Simulation summary

Calculations on the (0001) surface of GdOF in R-3m (ending in F over Gd) with DFT (r2SCAN) yield a surface energy σ of 0.49 J/m2. With r2SCAN+U, we obtain for the (100) surface plane of pyroxmangite (MnSiO$_{3}$) in P$\bar{1}$ (O (out of MnO$_{3}$) termination above Mn (out of MnO), O (out of MnO), MnO$_{2}$ (out of MnO$_{3}$) and Si) a surface energy σ of 0.96 J/m2. Calculations on the (110) surface of MgIn3 in Pm-3m (ending in half a plane of In over MgIn) with DFT (r2SCAN) yield a surface energy σ of 0.47 J/m2. Calculations on the (021) surface plane of Ba1 Bi2 O5 in Cmcm (O termination above O and Bi) with DFT (r2SCAN) yield a surface energy σ of 0.53 J/m2. Calculations on the (100) surface of Tl2Sn2S3 in C2/c (ending in half a plane of S over TlSn) with r2SCAN+rVV10 yield a surface energy σ of 0.41 J/m2. With DFT (r2SCAN), we obtain for the (100) surface of Cr2As in P4/nmm (ending in Cr2As over Cr2As) a surface energy σ of 1.11 J/m2. With DFT (r2SCAN), we obtain for the (100) surface plane of B1 F4 Rb1 in Pnma (F (out of 3 F) termination above B, 2 F (out of 3 F) and F) a surface energy σ of 0.24 J/m2. Calculations on the (001) surface plane of Cs2 Hg1 I4 in P2$_{1}$/m (Cs termination above I) with r2SCAN+rVV10 yield a surface energy σ of 0.16 J/m2. With r2SCAN+rVV10, we obtain for the (011) surface plane of Ba1 S3 Sn1 in Pnma (S termination above Sn) a surface energy σ of 0.58 J/m2. With DFT (r2SCAN), we obtain for the (010) surface plane of Al9 Rh2 in P2$_{1}$/c (Al termination above Al) a surface energy σ of 1.52 J/m2. Calculations on the (010) surface plane of Ag2 O7 S2 in P$\bar{1}$ (O termination above O) with DFT (r2SCAN) yield a surface energy σ of 0.28 J/m2. With DFT (r2SCAN), we obtain for the (010) surface plane of Na2 Pt1 Se2 in Cmc2$_{1}$ (Se termination above Na) a surface energy σ of 0.51 J/m2. With DFT (r2SCAN), we obtain for the (10$\bar{1}$0) surface plane of Al1 Cu1 Y1 in P$\bar{6}$2m (Y termination above Cu) a surface energy σ of 1.53 J/m2. Calculations on the (110) surface plane of C1 F1 La1 N2 in Cmcm (F termination above La) with DFT (r2SCAN) yield a surface energy σ of 0.72 J/m2. With DFT (r2SCAN), we obtain for the (111) surface plane of B6 Yb1 in Pm$\bar{3}$m (3 B termination above Yb) a surface energy σ of 1.96 J/m2. Calculations on the (100) surface plane of NaCl-type GdTe (GdTe termination above GdTe) with r2SCAN+rVV10 yield a surface energy σ of 0.63 J/m2.